Computed values

HSE06 ΔSCF on r2SCAN+rVV10 geometries predicts that a surface Hf atom (bonded to 6 O, and to F of the adsorbate; 1.1 Å below the adsorbate-free surface's top heavy atom) beside intact adsorbed SiF4 on bare monoclinic HfO2(001) (coverage 0.95 per nm²) (remark: its lab check passed, but had no case like this; the surface is metastable, as it has a lower form; its calibration, in a metal, may not carry over; at best metastable, as a reacted form is lower; a bond of the surface opens; less sure for a transition metal in a compound) has a Hf 4f7/2 core-level binding energy (CLBE, from the surface's pre-adsorption vacuum level, aligned to one measured peak) of 22.39 eV.